DFT results

When trigonal GaB₃As₃P (P3m1) is calculated with SCAN, the atomic volume is 15.1 Å3/atom.
When Lu2SnSe (R-3m) is calculated with PET-OMat-S (machine-learned potential), the atomic volume is 25.8 Å3/atom.